compound	system	theory	remark	²⁹Si principal hyperfine coupling constant (smallest in magnitude) [MHz]	intermediate-magnitude principal value of the ²⁹Si hyperfine tensor [MHz]	²⁹Si principal hyperfine coupling constant of largest magnitude [MHz]
4H-silicon carbide	Mg–Si defect pair (MgSi–SiC), 4H polytype, charge +1, spin 1/2, on the hexagonal site of Si and the quasi-cubic site of C, about Cs symmetry, nucleus: Si with 3 C at 1.86 to 1.89 Å and 1 Si at 2.47 Å, 2.47 Å from the atom with the most spin, mean of 2 alike	hybrid DFT (HSE06)	this charge is never the stable one; the isotropic part lacks core polarization	-81.7	-83.8	-153